PBEsol on rescaled r2SCAN geometries run on TaC (space group Fm-3m) (remark: not checked against measurements) finished: bulk Sharvin conductance per unit area in the [1-21] direction at 300 K = 1.12 ×10¹⁵ S/m²